Calculated properties

HSE06 gives Ta$_{3}$Co$_{4}$Ge$_{2}$Si$_{2}$ (space group #71) a volume of 13.0 A^3/atom. LDA gives IrCu$_{4}$Ag (space group #156) (+2% axial strain in the [11$\bar{2}$0] direction) a volume of 12.6 A^3/atom. HSE06 gives CaAgTeF (space group P4/nmm) (+1% uniaxial strain along [001]) a volume of 21.1 A^3/atom. r2SCAN predicts that NbMnFe (space group #74) (+1% axial strain in the [100] direction) has a volume of 12.7 A^3/atom. r2SCAN predicts that Hf2VTiO8 (space group C222) has a volume of 12.5 A^3/atom. HSE06 gives Zn2HfSiO6 (space group R3) a volume of 10.0 A^3/atom. PBEsol predicts that In$_{3}$Al$_{3}$P$_{2}$Sb$_{3}$As (space group #1) has a volume of 27.5 A^3/atom. r2SCAN gives Nb3C2 (space group P4/mbm) a volume of 12.1 A^3/atom. rVV10 predicts that Ge2H4O2SSe (space group Pc) (at 1 GPa) has a volume of 14.1 A^3/atom. HSE06 predicts that LaOs2Zn2C (space group P4/mmm) has a volume of 15.9 A^3/atom. r²SCAN+SOC predicts that CsVCl$_{6}$ (space group #216) has a volume of 33.0 A^3/atom. PBEsol gives CrFe3N4 (space group Pc) a volume of 9.3 A^3/atom. r2SCAN predicts that Au2CuP (space group P4/mmm) has a volume of 15.6 A^3/atom. CHGNet 0.3.0 (machine-learned potential) predicts that EuIrPb (space group P4/nmm) (at 4 GPa) has a volume of 24.8 A^3/atom. OFR2 gives Cr$_{3}$NiN (space group #115) a volume of 10.4 A^3/atom. r2SCAN gives Mg$_{2}$CdZn$_{2}$Se$_{5}$ (space group #119) (+2.4% axial strain in the [100] direction) a volume of 25.5 A^3/atom.